DFT results

Q: What does DFT-r2SCAN give for YOHS (space group P21/m)?
A: The atomic volume is 15.5 Å³/atom.

Q: What does DFT-r2SCAN give for Sr2Mn2CuAs2O2 (space group I-4m2)?
A: The atomic volume is 17.0 Å³/atom.

Task: estimate the DFT-HSE06 result for Ti2CaO5 (space group Pmmn).
Answer: atomic volume 13.0 Å³/atom

Q: What does r2SCAN+rVV10 give for WSeS (space group Pnma)?
A: The atomic volume is 19.5 Å³/atom.

Q: What does DFT-r2SCAN give for Ni5Ge3 (space group C2/c)?
A: The atomic volume is 12.1 Å³/atom.

Q: What does rev-vdW-DF2 give for IrTh2Br2 (space group R-3m)?
A: The atomic volume is 30.4 Å³/atom.

Task: estimate the DFT-r2SCAN result for MgRhSn2 (space group P42/mnm).
Answer: atomic volume 22.4 Å³/atom

Task: estimate the DFT-r2SCAN result for Co4TbB (space group P6/mmm).
Answer: atomic volume 12.3 Å³/atom

Q: What does r2SCAN+U+rVV10 give for WNiMg2O6 (space group R3)?
A: The atomic volume is 10.3 Å³/atom.

Task: estimate the r2SCAN+rVV10 result for AgZn2InTe4 (space group I-42m).
Answer: atomic volume 30.7 Å³/atom

Task: estimate the DFT-r2SCAN result for Sc4O4TeS2 (space group Amm2).
Answer: atomic volume 15.3 Å³/atom

Task: estimate the DFT-r2SCAN result for BeCuPd2 (space group P4/mmm).
Answer: atomic volume 12.2 Å³/atom

Q: What does r2SCAN+rVV10 give for Be2ZnTe3 (space group Cc)?
A: The atomic volume is 24.3 Å³/atom.

Q: What does optB86b-vdW give for FeB-type PtY?
A: The atomic volume is 21.8 Å³/atom.

Q: What does DFT-r2SCAN give for Zn4Pd13La6 (space group Im-3m)?
A: The atomic volume is 19.9 Å³/atom.

Task: estimate the r2SCAN+rVV10 result for hafnium carbodiimide (space group Pbcn).
Answer: atomic volume 15.0 Å³/atom